SevenNet-l3i5 (machine-learned potential) predicts that BaAl2B2O7 (space group Cmcm) has a bulk modulus B of 82 GPa.